Calculated properties

With r²SCAN, we obtain for In₂Ga₄N₄SbAs (C2) (remark: doubtful: the cell and its end members may not have kept one structure) a mixing energy relative to InGa₂N₂As and InGa₂N₂Sb in the Imm2 structure of 17.00 meV per atom.